| Compound | Symmetry | Case | Theory | Remark | Result |
|---|---|---|---|---|---|
| InAlSb2 | P-4m2 | Si on Al's site, in the growth that favours it most | r²SCAN+rVV10 with HSE06 band edges | - | formation energy (charge +1, Fermi level at VBM) 0.30 eV; formation energy (charge 0, Fermi level at VBM) 1.35 eV; formation energy (charge -1, Fermi level at VBM) 2.70 eV |
| CsSm(CO3)2 | C2/c | Sm on the Cs site, at the chemical potential limit most favorable to the defect | r²SCAN with HSE06 band edges | further charges may be stable | formation energy (charge +2, Fermi level at VBM) -4.06 eV; formation energy (charge +1, Fermi level at VBM) 0.52 eV; formation energy (charge 0, Fermi level at VBM) 3.38 eV |
| antifluorite dimagnesium carbide | - | missing Mg atom, at the chemical potential limit most favorable to the defect | r²SCAN with HSE06 band edges | - | formation energy (charge -2, Fermi level at VBM) 3.06 eV |
| Ba2Ti4O9F2 | C2/m | interstitial H, in the growth that favours it most | r²SCAN with HSE06 band edges | further charges may be stable | formation energy (charge +1, Fermi level at VBM) -2.15 eV; formation energy (charge -1, Fermi level at VBM) 6.14 eV |